Simulation summary

Mn2CoSn3 (Cmmm); PBEsol+SOC; magnitude of the largest atomic orbital magnetic moment 0.061 μB
W5Al (Cmmm); PET-OMat-S (machine-learned potential); formation energy from the elements 0.03 eV atom⁻¹